DFT results

non-crystalline tantalum niobium aluminum oxide (Nb/(Ta+Nb+Al) = 0.17, Al/(Ta+Nb+Al) = 0.05) was studied in r2SCAN+rVV10 (remark: a learned potential made the glass), where its mass density ρ_m equals 6.713 g/cm^3, its tensile modulus equals 86.6 GPa, its mean number of nearest neighbours around a cation equals 5.48, its mean nearest-neighbour bond distance equals 1.943 Å and its formation energy E_f equals -3.00 eV per atom.

a-Ni–Ta–B (50 at.% Ni, 15 at.% Ta and 35 at.% B) was studied in DFT-r2SCAN (remark: a learned potential made the glass), where its mass density ρ_m equals 10.06 g/cm^3, its mean nearest-neighbour bond distance equals 2.392 Å and its formation energy E_f equals -0.229 eV per atom.

Within r2SCAN+rVV10, amorphous Si50K25Na15P10 oxide (remark: a learned potential made the glass) is found to have a mass density ρ_m of 2.334 g/cm^3, a tensile modulus of 34.5 GPa, a mean number of nearest neighbours around a cation of 4.84, a mean nearest-neighbour bond distance of 2.159 Å and a formation energy E_f of -2.72 eV per atom.

non-crystalline silicon aluminum oxide (Al/(Si+Al) = 0.09) was studied in r2SCAN+rVV10 (remark: a learned potential made the glass), where its mass density ρ_m equals 2.260 g/cm^3, its tensile modulus equals 71.5 GPa, its mean number of nearest neighbours around a cation equals 4.00, its mean nearest-neighbour bond distance equals 1.630 Å and its formation energy E_f equals -2.98 eV per atom.

non-crystalline SiKOx (Si:K = 74:26) was studied in r2SCAN+rVV10 (remark: a learned potential made the glass), where its mass density ρ_m equals 2.267 g/cm^3, its tensile modulus equals 42.0 GPa, its mean number of nearest neighbours around a cation equals 4.68, its mean nearest-neighbour bond distance equals 2.088 Å and its formation energy E_f equals -2.86 eV per atom.

Within a learned potential, non-crystalline AlSiOx (Al:Si = 56:44) is found to have a ρ_mass of 2.541 g/cm^3, an atomic density (N) of 75.70 atoms/nm³ and a mean cation co-ordination number of 4.183.

non-crystalline zinc germanium oxide (Ge/(Zn+Ge) = 0.24) was studied in r2SCAN+rVV10 (remark: a learned potential made the glass), where its mass density ρ_m equals 5.185 g/cm^3, its tensile modulus equals 84.8 GPa, its mean number of nearest neighbours around a cation equals 4.20, its mean nearest-neighbour bond distance equals 1.932 Å and its formation energy E_f equals -1.64 eV per atom.

amorphous Si58Ca37Al5 oxynitride with 44% N was studied in r2SCAN+rVV10 (remark: a learned potential made the glass), where its mass density ρ_m equals 2.871 g/cm^3, its tensile modulus equals 109 GPa, its mean number of nearest neighbours around a cation equals 4.68, its mean nearest-neighbour bond distance equals 2.041 Å and its formation energy E_f equals -2.31 eV per atom.

non-crystalline Si-Al-Ta-O-N (cation ratio Si:Al:Ta = 54:24:22, N/(N+O) = 0.15) was studied in a learned potential, where its ρ_mass equals 3.681 g/cm^3, its atomic density (N) equals 69.84 atoms/nm³ and its mean cation co-ordination number equals 4.253.

a-Fe–B (83 at.% Fe and 17 at.% B) was studied in DFT-r2SCAN (remark: a learned potential made the glass), where its mass density ρ_m equals 7.418 g/cm^3, its ⟨CN⟩ equals 12.3, its mean nearest-neighbour bond distance equals 2.490 Å and its formation energy E_f equals 0.0452 eV per atom.

Within DFT-r2SCAN, amorphous Ca70Zr20Co10 (remark: a learned potential made the glass) is found to have a mass density ρ_m of 2.426 g/cm^3, a ⟨CN⟩ of 12.2, a mean nearest-neighbour bond distance of 3.648 Å and a formation energy E_f of 0.123 eV per atom.

non-crystalline ZrTiPbOx (Zr:Ti:Pb = 50:28:22) was studied in r2SCAN+rVV10 (remark: a learned potential made the glass), where its mass density ρ_m equals 5.793 g/cm^3, its tensile modulus equals 88.7 GPa, its mean number of nearest neighbours around a cation equals 5.97, its mean nearest-neighbour bond distance equals 2.155 Å and its formation energy E_f equals -3.16 eV per atom.

non-crystalline P–Se (9 at.% P and 91 at.% Se) was studied in r2SCAN+rVV10 (remark: a learned potential made the glass), where its mass density ρ_m equals 4.100 g/cm^3, its tensile modulus equals 13.3 GPa, its ⟨CN⟩ equals 2.10, its mean nearest-neighbour bond distance equals 2.339 Å and its formation energy E_f equals 0.0777 eV per atom.

Within r2SCAN+rVV10, non-crystalline As–Te–Se (21 at.% As, 50 at.% Te and 29 at.% Se) (remark: a learned potential made the glass) is found to have a mass density ρ_m of 5.128 g/cm^3, a tensile modulus of 16.9 GPa, a ⟨CN⟩ of 2.30, a mean nearest-neighbour bond distance of 2.617 Å and a formation energy E_f of 0.0616 eV per atom.

a-Co–Ge–B (73 at.% Co, 7 at.% Ge and 20 at.% B) was studied in DFT-r2SCAN (remark: a learned potential made the glass), where its mass density ρ_m equals 8.337 g/cm^3, its ⟨CN⟩ equals 12.0, its mean nearest-neighbour bond distance equals 2.414 Å and its formation energy E_f equals 0.0327 eV per atom.

Within DFT-r2SCAN, a-Co–Fe–Ta–B (54 at.% Co, 26 at.% Fe, 5 at.% Ta and 15 at.% B) (remark: a learned potential made the glass) is found to have a mass density ρ_m of 8.870 g/cm^3, a ⟨CN⟩ of 12.4, a mean nearest-neighbour bond distance of 2.483 Å and a formation energy E_f of 0.0144 eV per atom.